| Crystal | Symmetry | System | Theory | Result |
|---|---|---|---|---|
| ordered Hf<sub>0.25</sub>Ti<sub>0.75</sub>Si | Pm | -1.2% uniaxial strain along [001] | PBEsol | longest distance from Si to its first shell of neighbours 2.814 Å; mean transverse strain 0.334 % |
| ordered Sn<sub>0.5</sub>Ge<sub>0.25</sub>Si<sub>0.25</sub>O<sub>2</sub> | Pm | +1.5% biaxial strain in the (001) plane | PBE | longest distance from Si to its first shell of neighbours 1.947 Å; strain normal to the (001) plane -1.666 % |
| IrCoNi<sub>2</sub>Si<sub>4</sub> | Pm | +1.5% biaxial strain in the (001) plane | PBEsol | longest distance from Si to its first shell of neighbours 2.723 Å; strain normal to the (001) plane -1.385 % |
| PtNiSi<sub>2</sub> | Pmc2<sub>1</sub> | -1.5% biaxial strain in the (001) plane | PBE | longest distance from Si to its first shell of neighbours 2.757 Å; strain normal to the (001) plane 1.355 % |
| ZrMoPt<sub>4</sub>Si<sub>6</sub> | Pm | +1.5% uniaxial strain along [001] | PBEsol | longest distance from Si to its first shell of neighbours 2.897 Å; mean transverse strain -0.459 % |
| orthorhombic TiNiSi | - | +1.5% biaxial strain in the (001) plane | PBEsol | longest distance from Si to its first shell of neighbours 2.638 Å; strain normal to the (001) plane -1.012 % |
| KLaSiS4 | P21/m | +1.2% biaxial strain in the (001) plane | r2SCAN | longest distance from Si to its first shell of neighbours 2.130 Å; strain normal to the (001) plane -0.698 % |
| silica | P1 | -3.6% biaxial strain in the (001) plane | PBEsol | longest distance from Si to its first shell of neighbours 1.641 Å; strain normal to the (001) plane 2.336 % |
| ordered CoNiGe<sub>0.5</sub>Si<sub>1.5</sub> | Pm | -3% biaxial strain in the (100) plane | PBEsol | longest distance from Si to its first shell of neighbours 2.670 Å; strain normal to the (100) plane 3.188 % |
| HfMoCo<sub>2</sub>Si<sub>2</sub> | Pmc2<sub>1</sub> | +1.5% biaxial strain in the (001) plane | PBE | longest distance from Si to its first shell of neighbours 2.736 Å; strain normal to the (001) plane -1.206 % |
| MgZnSiO<sub>4</sub> | I2<sub>1</sub>2<sub>1</sub>2<sub>1</sub> | - | PBEsol | longest distance from Si to its first shell of neighbours 1.651 Å |
| ordered Sn<sub>0.875</sub>Si<sub>0.125</sub> | Cm | +0.75% biaxial strain in the (001) plane | PBEsol | longest distance from Si to its first shell of neighbours 2.690 Å; strain normal to the (001) plane -0.600 % |
| TiTaGe<sub>2</sub>Si<sub>2</sub> | F222 | - | r2SCAN | longest distance from Si to its first shell of neighbours 3.321 Å |
| ZrTiSi2 | Pmn21 | at 5 GPa | PBE | longest distance from Si to its first shell of neighbours 2.917 Å; change in volume -3.225 % |
| gamma-dicalcium silicate | Pnma | +1.2% biaxial strain in the (010) plane | PBEsol | longest distance from Si to its first shell of neighbours 1.669 Å; strain normal to the (010) plane -1.030 % |
| ordered YAlGe<sub>0.5</sub>Si<sub>0.5</sub> | C2/m | +3% biaxial strain in the (100) plane | PBE | longest distance from Si to its first shell of neighbours 3.109 Å; strain normal to the (100) plane -1.006 % |